First-principles data

GGA-PBE predicts that the P2-NaCoO$_2$(11$\bar{2}$0) surface in P6$_3$/mmc, hexagonal (5.9 Å film) has a calculated band gap of 0.0 eV.